{"compound": "interstitially incorporated H close to where an amorphous HfO2 film meets a single layer of WSe2", "system": "0.4 Å into the monolayer WSe2 from interface 1, bonded to 1 O at charge +1, bonded to 1 Hf at charge -1", "method": "TASK", "remark": "one site in one model; one charge is only metastable; its depth differs with its charge; the same calculation in HSE06 missed its lab check", "ε(+1/0) − E_VBM (monolayer WSe2) [eV]": 2.67, "ε(0/-1) − E_VBM (monolayer WSe2) [eV]": -0.38}